First-principles data

1. Mn3Co2 (space group R-3m), (01-15)-oriented surface: DFT (r2SCAN) E_surf 2.34 J m⁻²
2. Ta3Rh (space group Pm-3n), (111)-oriented surface: DFT-PBEsol E_surf 2.99 J m⁻²
3. Ca2MnPt2 (space group Immm), (001)-oriented surface: DFT (r2SCAN) E_surf 0.89 J m⁻²
4. Lu16O15Se8S (space group Cm), (40-1) surface: DFT (r2SCAN) E_surf 0.71 J m⁻²
5. BiPdSe (space group P213), (210) surface: RPBE E_surf 0.40 J m⁻²
6. Cu5Au6 (space group Immm), (123)-oriented surface: DFT (LDA) E_surf 1.33 J m⁻²
7. LuRuB2 (space group Pnma), (210)-oriented surface: DFT (r2SCAN) E_surf 2.32 J m⁻²
8. ScNbN2 (space group R-3m), (10-14)-oriented surface: DFT (r2SCAN) E_surf 1.41 J m⁻²
9. In2WO6 (space group P321), (11-20) surface: DFT (r2SCAN) E_surf 1.20 J m⁻²
10. cubic Laves phase HfNi2, (100)-oriented surface, without spin polarization: DFT (r2SCAN) E_surf 2.31 J m⁻²
11. D022 TaAl3 (space group I4/mmm), (101) surface: DFT (r2SCAN) E_surf 2.04 J m⁻²
12. CaTlBi2 (space group P4/mmm), (111)-oriented surface: r2SCAN+rVV10 E_surf 0.52 J m⁻²